First-principles data

We ran DFT (LDA) on a Sn_In center in CuInSSe in R3m (1 in every 7 substituted) (remark: doubtful: it includes the strain energy of another functional's geometry) and found that its ΔE_sub is 1.1 eV.